Computed values

Mg<sub>6</sub>SSe<sub>2</sub>Te<sub>3</sub> (Pm) / hybrid DFT (HSE06) / computed minimum direct band gap 2.848 eV
ScBS3 (C2/m) / GW (G0W0 from HSE06) / computed minimum direct band gap 2.786 eV
Al<sub>3</sub>AsBP<sub>3</sub> (Pmm2), biaxial ε<sub>∥</sub> = -1.5%, (001) plane / hybrid DFT (HSE06) / computed minimum direct band gap 1.530 eV
ordered La<sub>3</sub>CuSi<sub>0.5</sub>Ge<sub>0.5</sub>Se<sub>7</sub> (P3), -3.6% uniaxial deformation along [1-100] / DFT (LDA) / computed minimum direct band gap 1.339 eV